First-principles data

Crystal & Space group & System & Method & Remark & Formation energy [eV] \\
\hline
Al$_{6}$IrPt$_{3}$ & P3m1 & neutral Pt vacancy (site 1 of 3), 30-atom cell, chemical potentials of the pure elements & PET-OMAD-S (machine-learned potential) & - & 3.09 \\
Na2Zn2AsSb & P4mm & neutral Na interstitial, 24-atom cell, from the pure elements & DFT (PBE) & doubtful: it includes the strain energy of another functional's geometry & 1.59 \\
rock-salt AgCl & Fm-3m & neutral Ag vacancy, 32-atom cell, Ag-rich & DFT (LDA) & - & 0.01 \\
B6P & R-3m & neutral B-on-P antisite, 28-atom cell, P-rich & DFT (PBE) & doubtful: it includes the strain energy of another functional's geometry & 4.38 \\
calcium carbide & I4/mmm & neutral Ca vacancy, Ca-rich limit, 48-atom supercell & DFT (PBEsol) & - & 8.21 \\
β-Si3N4 & P63/m & neutral O interstitial, 28-atom cell, Si-rich & DFT (LDA) & doubtful: it includes the strain energy of another functional's geometry & 0.78 \\
AlAs$_{2}$Ga$_{2}$Sb & Imm2 & neutral As vacancy (next to 2 Al and 2 Ga), 30-atom cell, chemical potentials of the pure elements & PET-OMAD-S (machine-learned potential) & - & 3.19 \\
ordered WS$_{1.5}$Se$_{0.5}$ & Pmm2 & neutral W vacancy (site 4 of 4), 24-atom cell, chemical potentials of the pure elements & MACE-MPA-0+D3(BJ) (machine-learned potential) & - & 3.97 \\
ordered In$_{0.25}$Al$_{0.75}$N & Pm & neutral Al antisite on the In site, 32-atom cell, chemical potentials of the pure elements & rSCAN & doubtful: it includes the strain energy of another functional's geometry & -3.27 \\
fluorite-type LaH2 & Fm-3m & neutral H vacancy, 48-atom cell, H-rich & DFT (PBEsol) & - & 1.46 \\
molybdenite (molybdenum disulphide) & P6$_{3}$/mmc & neutral Mo vacancy, +2.4% biaxial (0001) strain, 24-atom supercell, Mo-rich conditions & DFT (LDA) & doubtful: it includes the strain energy of another functional's geometry & 7.02 \\
AgMg & R$\bar{3}$m & neutral interstitial C atom, Mg-rich limit, 32-atom supercell & PET-OMAD-S (machine-learned potential) & - & 2.64 \\
Ge3Si3N8 & R-3m & neutral Si-on-Ge antisite, 28-atom cell, from the pure elements & BLYP & - & -2.53 \\
zinc-blende GeC & F-43m & neutral Li interstitial, 54-atom cell, C-rich & PET-OMat-S (machine-learned potential) & - & 0.71 \\
K3ZnH5 & I4/mcm & neutral K vacancy (10-fold site), 36-atom cell, from the pure elements & MACE-MPA-0 (machine-learned potential) & - & 1.42 \\
alpha-H$_{2}$LiN & - & neutral H vacancy (site 1 of 2), 32-atom cell, chemical potentials of the pure elements & r2SCAN+D3(BJ) & doubtful: it includes the strain energy of another functional's geometry & 2.34 \\
SnPbSSe & - & neutral Pb-on-Se antisite in a sheet, 36-atom cell, from the pure elements & DFT (LDA) & - & 2.68 \\
SnSi5 & P3m1 & neutral Sn vacancy, 24-atom cell, Sn-rich & DFT (LDA) & doubtful: it includes the strain energy of another functional's geometry & 2.53 \\
ordered Mo$_{0.5}$W$_{0.5}$Se$_{2}$ & P$\bar{3}$m1 & neutral Se antisite on the Mo site, 36-atom cell, chemical potentials of the pure elements & vdW-DF & doubtful: it includes the strain energy of another functional's geometry & 5.81 \\
HfZrNbN3 & Imm2 & neutral Nb-on-Hf antisite, 30-atom cell, from the pure elements & DFT (r2SCAN) & doubtful & 1.38 \\
ordered Hf$_{0.75}$Zr$_{0.25}$O$_{2}$ & P$\bar{4}$m2 & neutral O vacancy (site 2 of 4), 48-atom cell, chemical potentials of the pure elements & DFT (PBEsol) & - & 5.96 \\
MoSeTe & P$\bar{3}$m1 & neutral Te interstitial, 24-atom cell, chemical potentials of the pure elements & rev-vdW-DF2 & - & 3.51 \\
BiNa$_{3}$Se$_{4}$ & I$\bar{4}$3m & neutral Bi vacancy, 32-atom cell, chemical potentials of the pure elements & WC & doubtful: it includes the strain energy of another functional's geometry & 0.47 \\
HfS$_{5}$SeSn$_{2}$ & P3m1 & neutral Hf antisite on the Sn site (next to 6 S), 36-atom cell, chemical potentials of the pure elements & r2SCAN+rVV10 & - & -3.27 \\